Compound	Symmetry	Theory	Heat of formation [eV/atom]
trigonal Al3As2In3Sb4	P3m1	PET-OMAD-S (machine-learned potential)	-0.1